First-principles data

## reaction Si2H6* + Cl* → SiH3SiH2* + HCl* on Co/Si-terminated CoSi(100) precovered with 8.5 Cl per nm², slab area 1.17 × 10⁻¹⁴ cm² per cell
rev-vdW-DF2 results
remark: this method missed its lab check on clean surfaces' barriers; the surface itself rearranges; the layer rearranges into a higher form than its reference, and a lower one may exist
activation barrier for the back reaction starting from separately adsorbed products: 1.39 eV

## the reaction AlH(CH3)2* → Al(CH3)2* + H* on Al/Sc-terminated Al3Sc(111) precovered with 8.6 Br per nm², 1.16 nm² cell
rev-vdW-DF2 results
remark: this method missed its lab check on clean surfaces' barriers; the layer rearranges into a higher form than its reference, and a lower one may exist; an adsorbed state may be short-lived; the saddle has no imaginary mode on a rigid slab
activation barrier for the back reaction starting from separately adsorbed products: 0.61 eV

## reaction Si3H8* → SiH3SiH2SiH2* + H* on Si-terminated CoSi2(111) precovered with 2.7 Me-amd per nm², 1.49 nm² cell, Me-amd: N,N'-dimethylacetamidinate
optB88-vdW//rev-vdW-DF2 results
remark: the same calculation in rev-vdW-DF2 missed its lab check on clean surfaces' barriers; the layer rearranges into a lower form than its reference; the layer has a lower arrangement that the search missed
activation barrier for the back reaction starting from separately adsorbed products: 1.62 eV

## the reaction Ir(CH2CHCH2)* → Ir(CH2CHCH)* + H* on Si-terminated IrSi(011) (axes b < a < c) precovered with 15.3 Si per nm², 1.57 nm² cell
rev-vdW-DF2 results
remark: this method missed its lab check on clean surfaces' barriers; the surface itself rearranges; the layer is metastable
activation barrier for the back reaction starting from separately adsorbed products: 2.08 eV

## Si3H8(ads) → SiH3SiH2SiH2(ads) + H(ads) over Cp-precovered (1.9 per nm²) Ni/Si-terminated NiSi(111), slab area 1.54 × 10⁻¹⁴ cm² per cell
RPBE//rev-vdW-DF2 results
remark: getting through the layer probably has a higher barrier
activation barrier for the back reaction starting from separately adsorbed products: 1.52 eV
saddle-point energy with respect to the gaseous reactant: 0.62 eV

## dissociation of Si3H8* into SiH3SiH2SiH2* and H* on the Si-terminated C54 TiSi2(111) surface precovered with 5.9 I atoms/nm², slab area 1.36 × 10⁻¹⁴ cm² per cell
RPBE//rev-vdW-DF2 results
remark: the surface itself rearranges; an adsorbed state may be short-lived; the layer has a lower arrangement that the search missed; the layer rearranges into a higher form than its reference, and a lower one may exist
activation barrier for the back reaction starting from separately adsorbed products: 0.55 eV

## *MoOCl4 → *MoCl4 + *O on Mo(321) predosed with chlorine to 7.2 atoms nm⁻², slab area 1.11 × 10⁻¹⁴ cm² per cell
RPBE//rev-vdW-DF2 results
remark: the layer rearranges into a higher form than its reference, and a lower one may exist; an adsorbed state may be short-lived; it may split as it lands; further bonds break past the saddle
activation barrier for the back reaction starting from separately adsorbed products: 1.45 eV

## *Si2H6 → *SiH3SiH2 + *H on Ir(211) predosed with fluorine to 12.8 atoms nm⁻², slab area 1.09 × 10⁻¹⁴ cm² per cell
RPBE//rev-vdW-DF2 results
remark: the layer rearranges into a higher form than its reference, and a lower one may exist; an adsorbate has partly split; an adsorbed state may be short-lived; the barrier may be too low, as DFT didn't follow the whole path; an earlier saddle may be higher
activation barrier for the back reaction starting from separately adsorbed products: 0.74 eV

## HCOOH(ads) → CHOH(ads) + O(ads) on Ru(0001) with 1.3 nm⁻² of preadsorbed 2,4-dimethylpentadienyl, 1.59 nm² cell, dmpd: 2,4-dimethylpentadienyl
RPBE//rev-vdW-DF2 results
remark: an adsorbed state may be short-lived
activation barrier for the back reaction starting from separately adsorbed products: 0.88 eV

## dissociation of adsorbed SiH2Cl2 into adsorbed SiHCl2 and H on the I-covered, Si-terminated Mo3Si(110) surface (5.9 I nm⁻²), slab area 1.35 × 10⁻¹⁴ cm² per cell
RPBE//rev-vdW-DF2 results
remark: an adsorbed state may be short-lived
activation barrier for the back reaction starting from separately adsorbed products: 0.02 eV

## the reaction TaCl* → Ta* + Cl* on Si-terminated TaSi2(10-12) precovered with 5.2 Cl per nm², 1.53 nm² cell
rev-vdW-DF2 results
remark: this method missed its lab check on clean surfaces' barriers; the surface itself rearranges; the barrier may be too high, as the path starts above the reactants' lowest state; the saddle has no imaginary mode on a rigid slab; the layer rearranges into a higher form than its reference, and a lower one may exist; the barrier may be too low, as DFT didn't follow the whole path
activation barrier for the back reaction starting from separately adsorbed products: 1.90 eV

## surface AlH(CH3)2 splitting into AlH(CH3) and CH3, all adsorbed, on Al/Ir-terminated IrAl(110) precovered with 9.8 F per nm², slab area 1.02 × 10⁻¹⁴ cm² per cell
r²SCAN+rVV10//rev-vdW-DF2 results
remark: the same calculation in rev-vdW-DF2 missed its lab check on clean surfaces' barriers; the surface itself rearranges; the layer rearranges into a higher form than its reference, and a lower one may exist; an adsorbed state may be short-lived; the layer has a lower arrangement that the search missed; the saddle has no imaginary mode on a rigid slab; the search may have missed a lower arrangement of the layer; may include a further rebuilding of the surface
activation barrier for the back reaction starting from separately adsorbed products: 0.78 eV

## reaction NiCl2* → NiCl* + Cl* on Ni-terminated δ-Ni2Si(100) (axes b < a < c) precovered with 5.7 Cl per nm², slab area 1.05 × 10⁻¹⁴ cm² per cell
RPBE//rev-vdW-DF2 results
remark: an adsorbed state may be short-lived; the saddle has no imaginary mode on a rigid slab
activation barrier for the back reaction starting from separately adsorbed products: 0.97 eV

## Si3H8_ads + Br_ads → SiH3SiH2SiH2_ads + HBr_ads on the Si-terminated tetragonal WSi2(112) surface pre-covered by 6.4 bromine atoms per square nanometre, slab area 1.24 × 10⁻¹⁴ cm² per cell
rev-vdW-DF2 results
remark: this method missed its lab check on clean surfaces' barriers; the surface itself rearranges; the layer rearranges into a lower form than its reference; the layer has a lower arrangement that the search missed; the barrier may be too high, as the path starts above the reactants' lowest state; the layer rearranges into a higher form than its reference, and a lower one may exist
activation barrier for the back reaction starting from separately adsorbed products: 0.87 eV

## the reaction HCl* → Cl* + H* on Si-terminated MnP-type RhSi(011) (axes b < a < c) precovered with 15.2 F per nm², 1.58 nm² cell
optB88-vdW//rev-vdW-DF2 results
remark: the same calculation in rev-vdW-DF2 missed its lab check on clean surfaces' barriers; the surface itself rearranges; the layer rearranges into a lower form than its reference; an adsorbed state may be short-lived; the layer has a lower arrangement that the search missed; may include a further rebuilding of the surface; the layer is metastable; only an estimate, as no saddle converged; a reactant or product has no intact minimum
activation barrier for the back reaction starting from separately adsorbed products: 0.78 eV

## the reaction HCOOH* → HCO* + OH* on Rh(111) precovered with 1.9 (MeCp) per nm², 1.57 nm² cell
RPBE//rev-vdW-DF2 results
activation barrier for the back reaction starting from separately adsorbed products: 0.42 eV

## decomposition of surface-bound H2O to surface-bound OH and H on Si-terminated PtSi(011) (b < a < c) bearing an Si precoverage of 15.8 per nm², slab area 1.58 × 10⁻¹⁴ cm² per cell
optB88-vdW//rev-vdW-DF2 results
remark: the same calculation in rev-vdW-DF2 missed its lab check on clean surfaces' barriers; the surface itself rearranges; the layer rearranges into a lower form than its reference; an adsorbed state may be short-lived; the search may have missed a lower arrangement of the layer
activation barrier for the back reaction starting from separately adsorbed products: 2.10 eV

## the reaction N2* → 2 N* on Si-terminated NbSi2(10-12) precovered with 5.9 N per nm², 1.53 nm² cell
RPBE//rev-vdW-DF2 results
remark: the surface itself rearranges; the layer rearranges into a lower form than its reference; counts from the reactant's rearranged layer
activation barrier for the back reaction starting from separately adsorbed products: 1.79 eV

## Si2H6_ads + Br_ads → SiH3SiH2_ads + HBr_ads on the Si-terminated tetragonal MoSi2(112) surface pre-covered by 6.5 bromine atoms per square nanometre, slab area 1.24 × 10⁻¹⁴ cm² per cell
optB88-vdW//rev-vdW-DF2 results
remark: the same calculation in rev-vdW-DF2 missed its lab check on clean surfaces' barriers; the surface itself rearranges; the layer rearranges into a higher form than its reference, and a lower one may exist; the layer has a lower arrangement that the search missed; the barrier may be too high, as the path starts above the reactants' lowest state
activation barrier for the back reaction starting from separately adsorbed products: 1.32 eV